Calculated properties

Q: What does r2SCAN give for Al$_3$BNAs$_3$ (Cm, No. 8)?
A: The E$_f$ is -0.36 eV/atom.

Q: What does r2SCAN give for Ta$_5$NbMo$_6$ (Immm, No. 71) ((100) plane strained biaxially by -1.5%)?
A: The atomic volume is 16.5 Å3/atom.

Task: estimate the OFR2 result for Au2Pd4Sn3 (P-1).
Answer: electronic DOS in a window of about ±0.2 eV centered on the Fermi energy 0.416 states/eV per atom

Task: estimate the MACE-MPA-0+D3(BJ) (machine-learned potential) result for CH$_3$Cl (P2$_1$/c, No. 14) (at 4 GPa) (remark: without LO-TO splitting).
Answer: highest-frequency Γ mode without LO–TO splitting 3156 cm-1

Task: estimate the r2SCAN result for HfAuZn4 (P6/mmm) (-1.6% uniaxial strain along [0001]).
Answer: mean transverse normal strain 0.420 %

Task: estimate the r2SCAN result for TaW$_2$ (Cmmm, No. 65).
Answer: E$_f$ -0.10 eV/atom

Task: estimate the HSE06 result for Al$_7$NSb$_6$ (I-4m2, No. 119).
Answer: calculated direct band gap 1.035 eV

Q: What does HSE06 give for SnSe (P-6m2, No. 187)?
A: The E$_f$ is -0.25 eV/atom.
Experimentally, SnSe (Pnma) has a formation enthalpy of -21.5 kcal/mol (298 K).

Task: estimate the PBEsol+DMFT result for CoPt3 (Pm-3m).
Answer: largest long-lived d-shell local moment in the paramagnetic state 1.661 μ_B, largest instantaneous d-shell magnetic moment 1.935 μ_B and mass enhancement m*/m 3.457

Task: estimate the MACE-MPA-0 (machine-learned potential) result for Ga$_2$Al$_4$P$_3$As$_3$ (Cm, No. 8) (remark: without LO-TO splitting).
Answer: highest-frequency Γ mode without LO–TO splitting 412 cm-1

Q: What does TASK give for H3S2 (P1)?
A: The calculated E$_{gap}$ is 4.30 eV.

Q: What does LAK give for Pb$_4$SbAsBr$_2$ (I-4m2, No. 119) (remark: doubtful: so small a gap may close between the k-points)?
A: The calculated E$_{gap}$ is 0.09 eV.

Q: What does PBEsol give for ZrPd$_2$Co (P4/mmm, No. 123) (remark: without LO-TO splitting)?
A: The highest-frequency Γ mode without LO–TO splitting is 221 cm-1.

Q: What does SevenNet-0 (machine-learned potential) give for MgHfPd2 (Fm-3m)?
A: The bulk modulus B is 124 GPa.

Task: estimate the PET-OMat-S (machine-learned potential) result for InB4Sb5 (Imm2).
Answer: E$_f$ 0.41 eV/atom

Task: estimate the r2SCAN result for Mg$_2$Pb$_3$SnS$_6$ (P3m1, No. 156) (remark: doubtful: the gap is so narrow that the bands may be crossed or inverted).
Answer: calculated direct band gap 0.731 eV

Q: What does r2SCAN give for PtCu$_3$Al$_4$ (Im-3m, No. 229)?
A: The electronic DOS in a window of about ±0.2 eV centered on the Fermi energy is 0.191 states/eV per atom.

Q: What does PET-OMat-S (machine-learned potential) give for BeCd2HgS4 (I-42m)?
A: The elastic stiffness constant C$_{44}$ is 32.99 GPa, the Hill-averaged Poisson ratio is 0.320, the polycrystalline longitudinal sound velocity is 4.265 km s⁻¹, the transverse wave speed c$_T$ in a polycrystalline solid is 2.197 km s⁻¹ and the Debye temperature Θ$_D$ from the average sound velocity is 258.6 K.

Task: estimate the HSE06 result for CuSn$_2$As$_3$ (Cc, No. 9) (remark: doubtful: it includes the strain energy of another functional's geometry).
Answer: E$_f$ -0.12 eV/atom

Q: What does r2SCAN give for Li2MgBr4 (Cmmm) (-0.8% uniaxial strain along [010])?
A: The strain energy E$_s$ is 0.142 meV per atom and the stress along the uniaxial loading direction (positive for tension) is -0.251 GPa.

Task: estimate the r2SCAN result for V$_3$Te$_4$ (C2/m, No. 12) (shear strain of +3% between the [100] and [010] directions).
Answer: electronic DOS in a window of about ±0.2 eV centered on the Fermi energy 0.545 states/eV per atom, spin polarization near the Fermi level 17.25 % and largest on-site spin moment 2.229 μ_B

Q: What does r2SCAN give for V2NiRu7Si6 (Fmm2) (-2.25% biaxial strain in the (001) plane)?
A: The electronic DOS in a window of about ±0.4 eV centered on the Fermi energy is 0.494 states/eV per atom, the strain energy E$_s$ is 19.00 meV per atom and the average in-plane stress (tensile positive) is -10.23 GPa.

Task: estimate the PBEsol result for Ni$_9$AlSn$_2$ (P4/mmm, No. 123).
Answer: electronic DOS in a window of about ±0.4 eV centered on the Fermi energy 0.958 states/eV per atom

Task: estimate the r2SCAN-L result for Ca$_2$SiTe$_4$ (P2/m, No. 10) (remark: doubtful: it includes the strain energy of another functional's geometry).
Answer: configurational energy (Cmmm ordering taken as zero) 179.4 meV per atom

Q: What does PBEsol+DMFT give for Nb$_6$Fe$_7$ (R-3m, No. 166) (cell parameters taken from Nb$_6$V$_7$)?
A: The largest long-lived d-shell local moment in the paramagnetic state is 1.253 μ_B, the largest instantaneous d-shell magnetic moment is 2.188 μ_B and the mass enhancement m*/m is 2.379.

Q: What does HSE06 give for CrAl$_{12}$ (Im-3, No. 204)?
A: The electronic DOS in a window of about ±0.4 eV centered on the Fermi energy is 0.301 states/eV per atom.

Q: What does MGGAC give for C$_{17}$H$_{22}$O$_5$S (P1, No. 1) (at 3 GPa) (remark: doubtful)?
A: The reciprocal of the direction-averaged inverse hole effective mass is 4.014 m₀.

Q: What does mBEEF give for NaLiNb$_2$Se$_4$ (P-3m1, No. 164)?
A: The reciprocal of the direction-averaged inverse hole effective mass is 0.685 m₀.

Task: estimate the LDA result for L12 Pt$_3$Ag (Pm-3m, No. 221) (+2.25% [111] uniaxial strain).
Answer: electronic DOS in a window of about ±0.2 eV centered on the Fermi energy 0.957 states/eV per atom and avg. Fermi velocity v$_F$ 4.063 10⁵ m/s

Task: estimate the r2SCAN result for SnCdS$_2$ (P-3m1, No. 164).
Answer: bulk modulus B 68 GPa

Task: estimate the Hartree-Fock result for Cd2SnGeP2Sb2 (C2).
Answer: calculated E$_{gap}$ 5.48 eV

Task: estimate the r2SCAN+D3(BJ) result for In6TeSe2S3 (P3m1).
Answer: calculated E$_{gap}$ 0.39 eV